Calculated properties

tetragonal Ni2NbSi2 [I4/mmm, No. 139] was studied in DFT (PBEsol), where its density of states within about 0.2 eV of the Fermi energy equals 0.600 states/eV per atom, its polycrystalline shear modulus in the Voigt-Reuss-Hill approximation equals 87.18 GPa, its modulus of elasticity (Hill average) equals 229.6 GPa, its elastic tensor component C11 equals 284.3 GPa, its elastic tensor component C12 equals 165.1 GPa and its elastic tensor component C13 equals 163.8 GPa.

Within DFT-LDA, tetragonal AgHf3 [P4/mmm, No. 123] is found to have a density of states within about 0.2 eV of the Fermi energy of 0.728 states/eV per atom.